Relaxed structures from a DFT study of TiCp2Me2 adsorbed on hydroxylated α-Al2O3(0001), with 15.3 bridging OH per nm²

They can include metastable forms and reference structures, such as a clean host or a free molecule. Learned potentials proposed many of the starting structures, and made any amorphous part.

A slab (Al49C12H37O84Ti), relaxed in r2SCAN+rVV10 with the first 35 atoms held:
183
Lattice="12.5758 0 0 -6.2879 10.891 0 0 0 28" pbc="T T F"
Al 0.001 0 5
Al 8.085 1.556 5
Al 3.594 3.112 5
Al -0.897 4.668 5
Al 7.187 6.224 5
Al 2.696 7.78 5
Al -1.796 9.335 5
O 11.002 0.59 5.137
O 1.299 1.069 5.137
O 3.871 1.453 5.137
O 6.511 2.146 5.137
O 9.383 2.625 5.137
O -0.621 3.009 5.137
O 2.019 3.702 5.137
O 4.892 4.181 5.137
O 7.464 4.565 5.137
O -2.472 5.258 5.137
O 0.401 5.737 5.137
O 2.972 6.121 5.137
O 5.612 6.814 5.137
O -4.091 7.293 5.137
O -1.519 7.677 5.137
O 1.121 8.369 5.137
O 3.994 8.848 5.137
O 6.565 9.233 5.137
O -3.37 9.925 5.137
O -0.498 10.404 5.137
O 2.074 10.789 5.137
Al 5.391 1.038 6.002
Al 0.899 2.594 6.002
Al 8.984 4.149 6.002
Al 4.492 5.705 6.002
Al 0.001 7.261 6.002
Al -4.49 8.817 6.002
Al 3.594 10.373 6.002
Al 2.696 0.519 6.281
Al 10.78 2.075 6.281
Al 6.289 3.631 6.281
Al 1.798 5.187 6.281
Al -2.694 6.743 6.281
Al 5.391 8.299 6.281
Al 0.899 9.854 6.281
O 4.275 0.065 7.281
O 6.789 0.559 7.278
O 9.598 0.933 7.279
O -0.216 1.622 7.281
O 2.297 2.116 7.278
O 5.107 2.489 7.278
O 7.868 3.178 7.28
O 10.382 3.671 7.279
O 0.615 4.045 7.279
O 3.377 4.733 7.28
O 5.891 5.227 7.279
O 8.7 5.601 7.279
O -1.113 6.29 7.281
O 1.399 6.782 7.278
O 4.208 7.157 7.279
O 6.97 7.845 7.281
O -3.092 8.338 7.279
O -0.284 8.712 7.279
O 2.479 9.401 7.28
O 4.993 9.895 7.279
O -4.775 10.268 7.279
Al 3.595 3.11 8.15
Al -0.897 4.667 8.149
Al 2.697 7.778 8.149
Al 0.002 -0.001 8.153
Al 8.086 1.555 8.151
Al 7.188 6.223 8.152
Al -1.795 9.334 8.151
Al 5.388 1.038 8.611
Al 0.897 2.594 8.612
Al 8.981 4.15 8.612
Al 4.49 5.706 8.611
Al -0.001 7.262 8.611
Al -4.494 8.818 8.612
Al 3.591 10.374 8.612
O 8.36 0.121 9.464
O 11.185 0.479 9.47
O 1.112 0.964 9.466
O 3.868 1.676 9.461
O 6.694 2.033 9.467
O 9.195 2.517 9.462
O -0.622 3.234 9.465
O 2.203 3.591 9.468
O 4.706 4.075 9.466
O 7.463 4.79 9.465
O -2.287 5.152 9.466
O 0.215 5.633 9.47
O 2.971 6.344 9.462
O 5.795 6.702 9.469
O 8.298 7.189 9.467
O -1.519 7.898 9.469
O 1.305 8.26 9.465
O 3.808 8.744 9.466
O 6.564 9.457 9.466
O -3.187 9.812 9.469
O -0.684 10.299 9.467
Al 2.696 0.516 10.39
Al 10.778 2.074 10.389
Al 6.29 3.629 10.388
Al 1.801 5.186 10.389
Al -2.697 6.742 10.388
Al 5.391 8.298 10.391
Al 0.901 9.853 10.388
Al 12.555 0.022 10.725
Al 8.062 1.576 10.723
Al 3.575 3.127 10.719
Al -0.917 4.686 10.717
Al 7.162 6.245 10.723
Al 2.675 7.803 10.717
Al -1.817 9.357 10.722
O 6.939 0.442 11.612
O 9.604 1.104 11.573
O -0.422 1.548 11.628
O 2.446 1.999 11.598
H 0.33 2.165 11.636
O 5.115 2.652 11.565
O 7.662 3.099 11.626
O 10.506 3.567 11.574
H 8.417 3.712 11.642
O 0.62 4.214 11.577
O 3.179 4.653 11.624
O 6.038 5.111 11.61
H 3.934 5.267 11.634
O 8.703 5.774 11.575
O -1.313 6.208 11.639
O 1.548 6.67 11.598
H -0.563 6.829 11.634
O 4.211 7.324 11.57
O 6.762 7.766 11.63
O -2.942 8.223 11.61
O -0.278 8.878 11.576
O 2.271 9.32 11.627
O 5.14 9.782 11.611
O -4.77 10.438 11.574
O -2.22 10.875 11.627
H 4.816 0.605 11.654
H 7.512 8.384 11.652
H 3.025 9.934 11.653
H 7.338 0.162 12.439
H 6.43 4.824 12.438
H 1.94 6.429 12.439
H -2.551 7.948 12.442
H 5.528 9.496 12.441
H 9.766 1.349 12.483
H 2.802 1.733 12.45
H 5.281 2.888 12.477
H -1.806 3.328 12.464
H 0.776 4.466 12.488
H 8.845 6.052 12.48
H 4.368 7.574 12.48
H -0.115 9.17 12.473
H -4.601 10.706 12.478
H -1.261 5.072 13.765
H 2.751 5.138 13.831
H -0.63 2.443 13.874
H 1.802 2.849 13.855
H 0.499 6.62 14.04
C -1.257 4.446 14.649
C -0.956 3.064 14.699
C 2.334 5.56 14.738
C 1.854 2.718 14.94
C 1.143 6.314 14.852
H 1.454 1.731 15.188
H 2.902 2.772 15.242
C -1.09 2.639 16.037
Ti 0.721 4.248 15.961
C -1.585 4.863 15.964
C 2.86 5.391 16.037
C 0.94 6.603 16.225
H 3.738 4.817 16.291
H -1.87 5.86 16.258
H -0.867 1.65 16.407
H 0.125 7.174 16.641
C -1.482 3.745 16.817
C 2.009 6.038 16.951
C 1.191 3.48 17.921
H -1.641 3.743 17.884
H 0.814 2.459 18.014
H 2.135 6.069 18.021
H 2.276 3.47 18.053
H 0.758 4.072 18.732

A slab (Al49C12H37O84Ti), relaxed in r2SCAN+rVV10 with the first 35 atoms held:
183
Lattice="12.5758 0 0 -6.2879 10.891 0 0 0 28" pbc="T T F"
Al 0.001 0 5
Al 8.085 1.556 5
Al 3.594 3.112 5
Al -0.897 4.668 5
Al 7.187 6.224 5
Al 2.696 7.78 5
Al -1.796 9.335 5
O 11.002 0.59 5.137
O 1.299 1.069 5.137
O 3.871 1.453 5.137
O 6.511 2.146 5.137
O 9.383 2.625 5.137
O -0.621 3.009 5.137
O 2.019 3.702 5.137
O 4.892 4.181 5.137
O 7.464 4.565 5.137
O -2.472 5.258 5.137
O 0.401 5.737 5.137
O 2.972 6.121 5.137
O 5.612 6.814 5.137
O -4.091 7.293 5.137
O -1.519 7.677 5.137
O 1.121 8.369 5.137
O 3.994 8.848 5.137
O 6.565 9.233 5.137
O -3.37 9.925 5.137
O -0.498 10.404 5.137
O 2.074 10.789 5.137
Al 5.391 1.038 6.002
Al 0.899 2.594 6.002
Al 8.984 4.149 6.002
Al 4.492 5.705 6.002
Al 0.001 7.261 6.002
Al -4.49 8.817 6.002
Al 3.594 10.373 6.002
Al 2.696 0.519 6.281
Al 10.78 2.075 6.281
Al 6.289 3.631 6.281
Al 1.798 5.187 6.281
Al -2.694 6.743 6.281
Al 5.391 8.299 6.281
Al 0.899 9.854 6.281
O 4.276 0.065 7.281
O 6.789 0.559 7.278
O 9.598 0.932 7.278
O -0.216 1.622 7.281
O 2.297 2.115 7.278
O 5.107 2.489 7.278
O 7.868 3.178 7.28
O 10.382 3.671 7.279
O 0.615 4.045 7.279
O 3.377 4.733 7.28
O 5.891 5.227 7.279
O 8.7 5.601 7.279
O -1.113 6.289 7.281
O 1.399 6.782 7.279
O 4.208 7.156 7.279
O 6.97 7.845 7.281
O -3.092 8.338 7.279
O -0.284 8.712 7.279
O 2.479 9.4 7.28
O 4.993 9.895 7.279
O -4.775 10.268 7.279
Al 3.595 3.11 8.149
Al -0.897 4.667 8.149
Al 2.697 7.778 8.15
Al 0.002 -0.001 8.152
Al 8.086 1.555 8.151
Al 7.188 6.222 8.151
Al -1.795 9.334 8.152
Al 5.388 1.037 8.611
Al 0.897 2.594 8.612
Al 8.981 4.15 8.612
Al 4.49 5.706 8.611
Al -0.001 7.262 8.612
Al -4.494 8.818 8.613
Al 3.591 10.374 8.612
O 8.36 0.12 9.464
O 11.185 0.478 9.469
O 1.112 0.964 9.466
O 3.868 1.675 9.46
O 6.694 2.033 9.467
O 9.195 2.516 9.46
O -0.622 3.233 9.464
O 2.203 3.591 9.468
O 4.707 4.075 9.465
O 7.463 4.789 9.465
O -2.287 5.152 9.465
O 0.215 5.632 9.471
O 2.971 6.344 9.463
O 5.795 6.702 9.469
O 8.298 7.188 9.467
O -1.519 7.898 9.469
O 1.305 8.259 9.466
O 3.808 8.744 9.466
O 6.564 9.457 9.466
O -3.187 9.812 9.469
O -0.684 10.298 9.466
Al 2.697 0.516 10.39
Al 10.777 2.073 10.386
Al 6.291 3.629 10.387
Al 1.801 5.185 10.391
Al -2.697 6.741 10.389
Al 5.39 8.298 10.391
Al 0.9 9.852 10.388
Al 12.555 0.022 10.724
Al 8.061 1.575 10.722
Al 3.576 3.126 10.717
Al -0.917 4.686 10.717
Al 7.162 6.244 10.722
Al 2.674 7.802 10.718
Al -1.817 9.356 10.722
O 6.939 0.442 11.611
O 9.603 1.103 11.572
O -0.423 1.548 11.626
O 2.448 1.999 11.596
H 0.327 2.167 11.634
O 5.116 2.651 11.563
O 7.662 3.098 11.625
O 10.503 3.566 11.569
H 8.417 3.711 11.642
O 0.619 4.212 11.578
O 3.179 4.651 11.623
O 6.038 5.111 11.61
H 3.933 5.267 11.636
O 8.703 5.773 11.576
O -1.315 6.205 11.642
O 1.548 6.669 11.601
H -0.566 6.827 11.639
O 4.212 7.323 11.569
O 6.762 7.766 11.63
O -2.943 8.222 11.609
O -0.278 8.877 11.575
O 2.272 9.32 11.627
O 5.14 9.782 11.612
O -4.771 10.439 11.576
O -2.219 10.875 11.627
H 4.817 0.604 11.653
H 7.513 8.384 11.652
H 3.025 9.934 11.652
H 7.336 0.162 12.439
H 2.802 1.732 12.449
H 6.43 4.824 12.438
H 1.937 6.43 12.445
H -2.553 7.949 12.442
H 5.53 9.496 12.441
H 9.762 1.35 12.483
H 5.284 2.886 12.475
H -1.815 3.322 12.458
H 0.768 4.463 12.49
H 8.842 6.054 12.48
H 4.371 7.573 12.479
H -0.115 9.165 12.473
H -4.604 10.712 12.479
H 1.628 2.662 13.827
H -1.37 4.969 13.809
H 2.657 4.97 13.806
H -0.756 2.332 13.85
H 0.418 6.465 14.035
C -1.071 2.937 14.692
C -1.363 4.322 14.677
C 2.245 5.385 14.719
C 1.063 6.15 14.842
C 1.731 2.545 14.909
H 1.335 1.564 15.187
H 2.792 2.595 15.165
C -1.191 2.483 16.022
Ti 0.63 4.084 15.952
C -1.671 4.711 16.006
C 2.778 5.205 16.014
C 0.871 6.437 16.218
H 3.649 4.619 16.26
H -1.948 5.703 16.326
H 11.601 1.484 16.367
H 0.063 7.014 16.639
C -1.564 3.575 16.832
C 1.938 5.859 16.936
C 1.121 3.294 17.898
H -1.708 3.549 17.9
H 0.737 2.275 17.987
H 2.208 3.273 18.014
H 2.071 5.886 18.005
H 0.706 3.881 18.722
